GGA-PBEsol gives AlGa3CO4 (Cc, No. 9) a longitudinal wave velocity of the polycrystalline aggregate of 6.709 km s⁻¹, an isotropic aggregate VS of 3.632 km s⁻¹ and a θD from the mean sound velocity of 508.2 K.
r²SCAN gives antifluorite Mg2Ge (Fm-3m) a longitudinal wave velocity of the polycrystalline aggregate of 6.276 km s⁻¹, an isotropic aggregate VS of 3.997 km s⁻¹ and a θD from the mean sound velocity of 471.3 K. Experimentally, it has a Debye temperature of 363 K.
GGA-PBEsol predicts that Mg3Rh2Ir (Cmmm, No. 65) has a longitudinal wave velocity of the polycrystalline aggregate of 4.977 km s⁻¹, an isotropic aggregate VS of 2.650 km s⁻¹ and a θD from the mean sound velocity of 360.3 K.
GGA-PBEsol predicts that Mg3Sc6HfTi2 (Cmmm, No. 65) (remark: doubtful: it relaxed to a cell whose proportions differ from the given one's by over 8%) has a longitudinal wave velocity of the polycrystalline aggregate of 5.198 km s⁻¹, an isotropic aggregate VS of 2.929 km s⁻¹ and a θD from the mean sound velocity of 347.7 K.
GGA-PBEsol gives In2AlGa3As4Sb2 (Cm) a longitudinal wave velocity of the polycrystalline aggregate of 4.253 km s⁻¹, an isotropic aggregate VS of 2.360 km s⁻¹ and a θD from the mean sound velocity of 262.4 K.
GGA-PBEsol predicts that ordered NaBeAs0.25P0.75 (Imm2, No. 44) has a longitudinal wave velocity of the polycrystalline aggregate of 6.620 km s⁻¹, an isotropic aggregate VS of 4.068 km s⁻¹ and a θD from the mean sound velocity of 517.0 K.
GGA-PBEsol predicts that CdZn5STe3Se2 (Cm) has a longitudinal wave velocity of the polycrystalline aggregate of 3.947 km s⁻¹, an isotropic aggregate VS of 2.057 km s⁻¹ and a θD from the mean sound velocity of 233.3 K.
GGA-PBEsol predicts that Co2PdNi3As3 (Amm2, No. 38) has a longitudinal wave velocity of the polycrystalline aggregate of 5.365 km s⁻¹, an isotropic aggregate VS of 2.423 km s⁻¹ and a θD from the mean sound velocity of 352.8 K.
GGA-PBEsol gives MoCoRh5Ga (Pmmm) a longitudinal wave velocity of the polycrystalline aggregate of 6.277 km s⁻¹, an isotropic aggregate VS of 3.455 km s⁻¹ and a θD from the mean sound velocity of 484.3 K.
PET-OMAD-S (machine-learned potential) predicts that rock-salt AgBr (Fm-3m) has a longitudinal wave velocity of the polycrystalline aggregate of 3.044 km s⁻¹, an isotropic aggregate VS of 1.172 km s⁻¹ and a θD from the mean sound velocity of 139.4 K. Experimentally, it has a longitudinal speed of sound of 3.06 km/s (low temperature, LA phonon velocity near zone centre) and a Debye temperature of 144 K.
SevenNet-0 (machine-learned potential) predicts that Be4Te3O (P-43m) has a longitudinal wave velocity of the polycrystalline aggregate of 4.214 km s⁻¹, an isotropic aggregate VS of 2.040 km s⁻¹ and a θD from the mean sound velocity of 263.0 K.
r²SCAN gives InGa6P7 (Imm2, No. 44) a longitudinal wave velocity of the polycrystalline aggregate of 6.050 km s⁻¹, an isotropic aggregate VS of 3.545 km s⁻¹ and a θD from the mean sound velocity of 424.3 K.
GGA-PBEsol predicts that ZrSi5N8 (F-43m, No. 216) has a longitudinal wave velocity of the polycrystalline aggregate of 10.08 km s⁻¹, an isotropic aggregate VS of 5.540 km s⁻¹ and a θD from the mean sound velocity of 877.9 K.
GGA-PBEsol gives ordered Hf0.25Zr1.75Si (Amm2, No. 38) a longitudinal wave velocity of the polycrystalline aggregate of 6.172 km s⁻¹, an isotropic aggregate VS of 3.700 km s⁻¹ and a θD from the mean sound velocity of 458.6 K.
SevenNet-0 (machine-learned potential) predicts that BaIn2 (Fd-3m, No. 227) has a longitudinal wave velocity of the polycrystalline aggregate of 2.626 km s⁻¹, an isotropic aggregate VS of 1.249 km s⁻¹ and a θD from the mean sound velocity of 130.1 K.
GGA-PBEsol predicts that Pt2Ni2Cu3Ru (Fmmm, No. 69) has a longitudinal wave velocity of the polycrystalline aggregate of 5.117 km s⁻¹, an isotropic aggregate VS of 2.558 km s⁻¹ and a θD from the mean sound velocity of 369.3 K.
GGA-PBEsol predicts that rock salt AlN has a longitudinal wave velocity of the polycrystalline aggregate of 11.74 km s⁻¹, an isotropic aggregate VS of 7.439 km s⁻¹ and a θD from the mean sound velocity of 1203 K. Experiment gives AlN (P63mc) a longitudinal speed of sound of 11.27 km/s and a transverse speed of sound of 6280 m/s (ceramic). Experiment gives AlN (hexagonal, P63mc) a Debye temperature of 950 K (from elastic constants, from polycrystalline elastic constants).
MACE-MPA-0 (machine-learned potential) gives FeNi3S4 (P-43m) a longitudinal wave velocity of the polycrystalline aggregate of 4.435 km s⁻¹, an isotropic aggregate VS of 2.249 km s⁻¹ and a θD from the mean sound velocity of 294.6 K.
PET-OMat-S (machine-learned potential) predicts that Cu7Ge (Fm-3m, No. 225) has a longitudinal wave velocity of the polycrystalline aggregate of 4.519 km s⁻¹, an isotropic aggregate VS of 2.167 km s⁻¹ and a θD from the mean sound velocity of 314.4 K.
GGA-PBEsol predicts that ordered Ta0.75Nb0.25Cr2 (P-4m2, No. 115) has a longitudinal wave velocity of the polycrystalline aggregate of 5.814 km s⁻¹, an isotropic aggregate VS of 2.736 km s⁻¹ and a θD from the mean sound velocity of 385.4 K.
GGA-PBEsol predicts that MgAl2Se2S2 (P2) has a longitudinal wave velocity of the polycrystalline aggregate of 4.840 km s⁻¹, an isotropic aggregate VS of 2.583 km s⁻¹ and a θD from the mean sound velocity of 301.6 K.
GGA-PBEsol predicts that TiMoSi (Ima2, No. 46) has a longitudinal wave velocity of the polycrystalline aggregate of 7.321 km s⁻¹, an isotropic aggregate VS of 4.141 km s⁻¹ and a θD from the mean sound velocity of 561.6 K.
GGA-PBEsol predicts that ordered Rb1.5K0.5N2F (Cm, No. 8) has a longitudinal wave velocity of the polycrystalline aggregate of 3.534 km s⁻¹, an isotropic aggregate VS of 1.945 km s⁻¹ and a θD from the mean sound velocity of 236.6 K.
EAM (force field) gives MgZrCu4 (F-43m, No. 216) a longitudinal wave velocity of the polycrystalline aggregate of 4.873 km s⁻¹, an isotropic aggregate VS of 2.483 km s⁻¹ and a θD from the mean sound velocity of 339.5 K.